| compound | symmetry | functional | remark | result |
|---|---|---|---|---|
| CoPtPd$_{2}$Si$_{4}$ | #6 | PBE | - | density of states within about 0.2 eV of the Fermi level 0.269 states/eV per atom |
| FeNiO$_{3}$ | #148 | r2SCAN | - | density of states within about 0.2 eV of the Fermi level 0.297 states/eV per atom; spin polarisation near the Fermi level 99.98 %; largest spin moment on one atom 3.401 μB |
| cubic zirconium(III) nitride | - | revPBE+SOC | - | density of states within about 0.2 eV of the Fermi level 0.342 states/eV per atom; mean Fermi velocity 9.930 10⁵ m/s |
| AgIn | #156 | SCAN | doubtful: the k-mesh, or the interpolation on it, may be too coarse | density of states within about 0.2 eV of the Fermi level 0.318 states/eV per atom |